DFT results

- C₁₀H₆S₂ in P1̄, triclinic: evGW0@r2SCAN calculated bandgap energy 4.76 eV
- Ta₄CrW₃N₄ (tantalum chromium tungsten nitride) in I4mm, tetragonal: HISS calculated bandgap energy 0.00 eV
- Ti2Ag in I4/mmm, +1.5% uniaxial strain along [100], other dimensions held: hybrid DFT (HSE06) calculated bandgap energy 0.00 eV
- PdPtSe2O6 in P-1, -3% uniaxial strain along [001]: rMGGAC calculated bandgap energy 1.36 eV
- Ba2Cl3Br in P-3m1: DFT (r2SCAN) calculated bandgap energy 4.26 eV
- CdGa₄P₄Se in R3m, rhombohedral: hybrid DFT (HSE06) calculated bandgap energy 2.18 eV
- indium vanadate in I4₁/a, tetragonal: DD-RSH-CAM calculated bandgap energy 4.10 eV
- oxygen in I4/mmm, tetragonal, 4 GPa: DFT (LDA) calculated bandgap energy 0.00 eV
- β-gallium(III) selenide, under uniaxial strain of +0.5% in the [010] direction: M05-2X calculated bandgap energy 4.69 eV [expt.: unstrained Ga2Se3 (β, Cc): band gap 1.96 eV (300 K, indirect, electroabsorption)]
- BaScIrO₆ (barium scandium iridium oxide) in P312, trigonal: BEEF-vdW calculated bandgap energy 0.00 eV
- C20H8Br2Mn2O8S2 in P-1: hybrid DFT (HSE06) calculated bandgap energy 3.12 eV
- NiP₂Si in P4̄m2, tetragonal, C222 ordering: PBEsol+DMFT calculated bandgap energy 0.00 eV
- Br₃ClI₂Rb₂W in Fmm2, orthorhombic: hybrid DFT (HSE06) (remark: doubtful) calculated bandgap energy 0.26 eV
- Co₂VSi₂ (cobalt vanadium silicide) in I4/mmm, tetragonal: LAK calculated bandgap energy 0.00 eV
- Nb-Co-Mo compound Nb₃Co₂Mo₂ in R3̄m, rhombohedral: DFT (r2SCAN) calculated bandgap energy 0.00 eV
- Bi₄Pb₄Se₅Te₅ in Pm, monoclinic, +1.6% (001) biaxial strain: rev-vdW-DF2 calculated bandgap energy 0.44 eV